DFT results

According to collision theory for hard spheres 5 Å across, the gas-phase ligand exchange Rh(acac)(cod) + AlH(CH3)2 → RhH(cod) + Al(acac)(CH3)2 (acac: acetylacetonate, cod: 1,5-cyclooctadiene) (remark: not checked against measurements; no saddle was found, and the real rate may be far lower; one step's saddle wasn't found in DFT; the pair may be trapped as a complex) has a log10 k_∞ at 100 °C (upper limit, k_∞ in cm³ molecule⁻¹ s⁻¹) of -9.5, a log10 k_∞ at 200 °C (upper limit, k_∞ in cm³ molecule⁻¹ s⁻¹) of -9.4, a log10 k_∞ at 300 °C (upper limit, k_∞ in cm³ molecule⁻¹ s⁻¹) of -9.4 and a log10 k_∞ at 400 °C (upper limit, k_∞ in cm³ molecule⁻¹ s⁻¹) of -9.4.
According to collision theory for hard spheres 5 Å across, the insertion reaction HfI4 + GeH2 → Hf(GeH2I)I3 in the gas phase (remark: not checked against measurements; no saddle was found, and the real rate may be far lower; may be far slower at low pressure) has a log10 k_∞ at 100 °C (upper limit, k_∞ in cm³ molecule⁻¹ s⁻¹) of -9.6, a log10 k_∞ at 200 °C (upper limit, k_∞ in cm³ molecule⁻¹ s⁻¹) of -9.5, a log10 k_∞ at 300 °C (upper limit, k_∞ in cm³ molecule⁻¹ s⁻¹) of -9.5 and a log10 k_∞ at 400 °C (upper limit, k_∞ in cm³ molecule⁻¹ s⁻¹) of -9.4.
According to collision theory for hard spheres 5 Å across, the gas-phase ligand exchange Hf(N(CH3)2)3Cp + AlCl3 → Hf(N(CH3)2)2CpCl + Al(N(CH3)2)Cl2 (remark: not checked against measurements; no saddle was found, and the real rate may be far lower; the pair may be trapped as a complex) has a log10 k_∞ at 100 °C (upper limit, k_∞ in cm³ molecule⁻¹ s⁻¹) of -9.7, a log10 k_∞ at 200 °C (upper limit, k_∞ in cm³ molecule⁻¹ s⁻¹) of -9.6, a log10 k_∞ at 300 °C (upper limit, k_∞ in cm³ molecule⁻¹ s⁻¹) of -9.6 and a log10 k_∞ at 400 °C (upper limit, k_∞ in cm³ molecule⁻¹ s⁻¹) of -9.5.
At the collision-limit rate theory on ωB97M-V//ωB97X-D3(BJ) level, the exchange reaction YCl3(g) + AlI3(g) → YCl2I(g) + AlClI2(g) (remark: not checked against measurements; no saddle was found, and the real rate may be far lower; the pair may be trapped as a complex) shows a log10 k_∞ at 100 °C (upper limit, k_∞ in cm³ molecule⁻¹ s⁻¹) of -9.7, a log10 k_∞ at 200 °C (upper limit, k_∞ in cm³ molecule⁻¹ s⁻¹) of -9.7, a log10 k_∞ at 300 °C (upper limit, k_∞ in cm³ molecule⁻¹ s⁻¹) of -9.6 and a log10 k_∞ at 400 °C (upper limit, k_∞ in cm³ molecule⁻¹ s⁻¹) of -9.6.